Within r2SCAN+rVV10, the (010) surface plane of Fe$_{2}$P$_{2}$O$_{7}$ in C2/m (11.9-Å-thick slab) is found to have a largest single-site spin moment (m$_{max}$) of 3.482 μ_B.
A sheet of ZrSeTe in C2/m (1 layer) was studied in r2SCAN+D3(BJ), where its valence band maximum below the vacuum level equals 5.13 eV.
Within SevenNet-l3i5 (machine-learned potential), Ag3AuSn4 in Cmce is found to have a formation energy from the elements of -0.03 eV per atom.
Within HSE12s, a (010)-oriented film of Pt$_{2}$MoSi$_{2}$Ge (with a thickness of about 9 Å, orientation given in the ordered crystal's own axes) is found to have a calculated bandgap of 0.00 eV.
A two-dimensional (2D) nanosheet of Mn$_{2}$PbBr$_{6}$ in C2/m (1L) was studied in TASK, where its largest single-site spin moment (m$_{max}$) equals 4.630 μ_B.
Within r2SCAN, Al substituting for Ti in rock-salt TiN in Fm-3m (1 in 16) is found to have a mean density of states in a window of roughly ±0.4 eV centred on E$_{F}$ of 0.378 states/eV per atom.
The (11-20) surface plane of IrB in P-6m2 (4.5-Å-thick slab) was studied in optB86b-vdW, where its work function equals 5.62 eV.
AlNiMoTa in F-43m was studied in vdW-DF3-opt2, where its mean density of states in a window of roughly ±0.2 eV centred on E$_{F}$ equals 0.479 states/eV per atom and its average electron speed at the Fermi level equals 2.351 10⁵ m/s.
A two-dimensional (2D) nanosheet of AgSeO3 was studied in HISS, where its mean density of states in a window of roughly ±0.4 eV centred on E$_{F}$ equals 0.232 states/eV per atom.
H$_\text{i}^{0}$ in Al$_{4}$Ga$_{4}$P$_{7}$As in P1 (32 atoms/cell) was studied in r2SCAN+rVV10 (remark: doubtful), where its total spin magnetic moment of the cell equals 0.333 μ_B and its largest single-site spin moment (m$_{max}$) equals 0.022 μ_B.
Within r2SCAN+rVV10, the (110) surface plane of Mn$_{5}$MoV$_{4}$ in P4/mmm (8.1-Å-thick slab) (remark: doubtful: it includes the strain energy of another functional's geometry) is found to have a surface energy per unit area of 3.65 J m⁻².
Within PBEsol, Al$_{2}$InTlRh$_{8}$Sc$_{4}$ in I4/mmm is found to have a compression modulus of 174 GPa.
Within PET-OMAD-S (machine-learned potential), Ga$_\text{Zn}$ in Zn$_{2}$PtTi$_{5}$ in C2/m (1 in every 8 substituted) is found to have a substitution energy of -0.65 eV.
HfZr2TiSi8 in Amm2 was studied in PBEsol, where its mean density of states in a window of roughly ±0.4 eV centred on E$_{F}$ equals 0.290 states/eV per atom, its isotropic shear modulus μ (Hill approximation) equals 104.0 GPa, its isotropic Young's modulus in the Voigt–Reuss–Hill (VRH) scheme equals 249.1 GPa and its Poisson's ratio from the Hill-averaged bulk and shear moduli equals 0.197.
Within rev-vdW-DF2, Si$_\text{Ge}$ in IrGe$_{2}$ in Fm-3m (1 in every 16 substituted) (remark: doubtful: it includes the strain energy of another functional's geometry) is found to have a substitution energy of -0.27 eV.
Within PBEsol, Ga$_{4}$PdNiCo$_{4}$Ir$_{2}$Mn$_{4}$ in I-42m is found to have a net magnetization of 1.12 μB per atom.
Al$_\text{B}$ in HfB$_{2}$ in P-3m1 (1 in every 36 substituted) was studied in PBEsol, where its mean density of states in a window of roughly ±0.4 eV centred on E$_{F}$ equals 0.097 states/eV per atom.
Within PBEsol, Vac$_\text{O}^{0}$ in La$_{2}$O in P4/mmm (24 atoms/cell) is found to have a mean density of states in a window of roughly ±0.4 eV centred on E$_{F}$ of 1.007 states/eV per atom.
Within PBEsol, Sb substituting for Te in a sheet of Mo2SSe2Te (12.5% Sb) (remark: doubtful) is found to have a valence band maximum below the vacuum level of 5.19 eV.
Within PBEsol, Cl$_\text{Se}$ in Pd$_{4}$LaSe$_{2}$ in P4$_{2}$/mnm (1 in every 8 substituted) is found to have a mean density of states in a window of roughly ±0.4 eV centred on E$_{F}$ of 0.436 states/eV per atom.
GaMnSc$_{2}$C in C2/m was studied in MS-PBEl, where its mean density of states in a window of roughly ±0.4 eV centred on E$_{F}$ equals 0.370 states/eV per atom.
Within HSE06, NiAg2CuIr3 in Cm is found to have a mean density of states in a window of roughly ±0.4 eV centred on E$_{F}$ of 0.610 states/eV per atom and a ΔH$_{mix}$ relative to NiAg$_{2}$Cu$_{4}$ (Cm) and NiAg$_{2}$Ir$_{4}$ (Cm) of 34.05 meV per atom.
Within PBEsol, PdCoY$_{4}$ in C2/c is found to have a mean atomic volume of 24.1 Å^3/atom.
Within r2SCAN, Pb$_\text{Sn}$ in SnPd$_{2}$Sr$_{5}$ in Fmmm (1 in every 4 substituted) is found to have a mean density of states in a window of roughly ±0.4 eV centred on E$_{F}$ of 0.559 states/eV per atom.
Co$_\text{Fe}$ in monoclinic FeAsO$_{4}$ (1 in every 8 substituted) was studied in r2SCAN+rVV10 (remark: not the ground state), where its total spin magnetic moment of the cell equals 39 μ_B and its largest single-site spin moment (m$_{max}$) equals 3.972 μ_B.
The (001) surface plane of AlNi$_{4}$ in Imma (11.9-Å-thick slab) was studied in r2SCAN, where its average distance from each atom to its closest neighbor equals 2.355 angstrom, its z$_{max}$ − z$_{min}$ of the slab's atomic positions equals 10.58 angstrom and its smallest interatomic separation equals 2.277 angstrom.
Within PBEsol, the (11-20) surface of Na3LaCl6 in R-3 (3.5 Å film) is found to have an electron affinity of 2.62 eV.
Sn$_{2}$Ge$_{2}$S$_{3}$Se$_{5}$ in Pm was studied in HSE06+D3, where its calculated bandgap equals 1.05 eV.
Within rev-vdW-DF2, PdPt$_{4}$Ru in P4/mmm is found to have a mean density of states in a window of roughly ±0.2 eV centred on E$_{F}$ of 1.411 states/eV per atom.
The (010) surface plane of TaVO$_{4}$ in P2$_{1}$/c (9.4-Å-thick slab) was studied in HSE06, where its surface energy per unit area equals 1.17 J m⁻².
The (001) surface plane of lacunar spinel GaTi$_{4}$S$_{8}$ (9.8-Å-thick slab) was studied in PBEsol, where its work function equals 4.92 eV.
TiHfGe$_{2}$O$_{8}$ in Imm2 was studied in mBJ, where its calculated bandgap equals 3.21 eV.